Calculated properties

Cs2O(0001) [R-3m] covered by Al(111) [Fm-3m] | r2SCAN+rVV10 (remark: this method failed a lab check: work of separation) | work of separation 0.423 J/m²